Simulation summary

Formula	Space group	System	Functional	Remark	Surface energy per unit area [J m⁻²]
double perovskite Ba₂YMoO₆	-	(110) surface, 11.8 Å film	BEEF-vdW	doubtful: it includes the strain energy of another functional's geometry	1.25
Cd4 S3 Te1	Cm	(010) surface, 10.6 Å film	r²SCAN+rVV10	-	0.42